hybrid DFT (HSE06) gives Ti on Hf's site in monoclinic HfO2 (space group P21/c) (in its lowest form at each charge) (remark: the supercell may bias an open shell's anisotropy; not checked against measurements) a lowest principal value of the elastic dipole tensor for q = -1, E$_F$ = E$_{VBM}$ (positive = expansive) of -4.9 eV, an intermediate principal value of the elastic dipole tensor (positive = expansive) for charge state -1, Fermi level at the VBM of -3.5 eV and a maximum eigenvalue of the elastic dipole tensor P$_{ij}$ for q = -1 and E$_F$ = E$_{VBM}$ (positive = expansive) of 0.7 eV.